First-principles data

At the r²SCAN level, a (1 0 1) slab of lithium calcium phosphate (I-4, no. 82) (remark: perhaps lowered by a distortion) shows a surface energy σ of 0.96 J m-2. At the r2SCAN+D4 level, BiSb3Te6 (R-3m, no. 166) shows an enthalpy of formation of -0.17 eV/atom. At the r²SCAN level, NbHf3C4 (P63/mmc, no. 194) shows a shear modulus G of 193 GPa and a Young's modulus (Y) of 465 GPa. At the HSE level, AlGa2S4 (R-3m, no. 166) shows a calculated VBM–CBM gap of 2.40 eV. According to r²SCAN, ScKSe2 (R-3m, no. 166) has a calculated density of 3.85 g/cm^3, a formation energy with respect to competing phases of -131 meV atom⁻¹ and a cohesive energy per atom of 4.37 eV/atom. According to r²SCAN, Ta2CrBa2KO9 (P-3m1, no. 164) has a net magnetization of 0.00 Bohr magnetons per atom. At the GGA-PBEsol level, the (21-30) surface of Hf3TaWSi3N (P-31m) shows a surface energy σ of 2.51 J m-2. At the r²SCAN level, Ta3Ga2C2 (P63/mmc) shows a shear modulus G of 116 GPa and a Young's modulus (Y) of 292 GPa. At the GGA-PBEsol level, ThSi (Fm-3m) shows a shear modulus G of 42 GPa and a Young's modulus (Y) of 110 GPa. At the r²SCAN level, a (1 0 0) slab of InCsO2 (I-42d, no. 122) shows a surface energy σ of 0.80 J m-2. According to r²SCAN, TaW2C3 (P63/mmc) has a net magnetization of 0.00 Bohr magnetons per atom. According to r2SCAN+rVV10, double perovskite AgTlCs2Cl6 has an atomic volume of 29.0 Å3/atom.